At the r2SCAN meta-GGA level, BaSrTi2N4 [I-4] shows a calculated band gap of 2.44 eV.